- rhombohedral InBP2 (R3m): PBE+D3(BJ) D(E) averaged from about 0.4 eV below to about 0.4 eV above EF 0.091 states/eV per atom